DFT results

RuOsTe4 (P2/m), (110) surface, 6.4 Å film
functional: HSE06 hybrid DFT
remark: doubtful
vacuum work function: 4.64 eV